cubic Y2O3 (space group Ia-3), Ti on Y's site, charge 0, spin 1/2, on the Y site with 6 O at a mean 2.28 Å, about S6 symmetry, nucleus: Y with 6 O at 2.25 to 2.32 Å, 3.46 Å from the atom with the most spin, mean of 6 alike by PBEsol on HSE06 geometries (remark: hardly checked against measurements for such a metal; the isotropic part lacks core polarization) => ⁸⁹Y isotropic hyperfine coupling constant -2.39 MHz, Y-89 axial HFCC b (A∥ = a_iso + 2b) -0.08 MHz